Calculated properties

Crystal; System; Theory; Remark; Fraction of the conduction band edge state on tin [%]; Minority-minus-majority spin splitting of the conduction band minimum (CBM) [eV]
InAlP2 (P-4m2) with Sn on 6.25% of the Al sites (6.8×10²⁰ cm⁻³); ordered alloy, periodic array of neutral dopants, at the undoped r2SCAN lattice, no spin-orbit coupling; HSE06 on r2SCAN geometries; not checked against measurements; 3.4; 0.020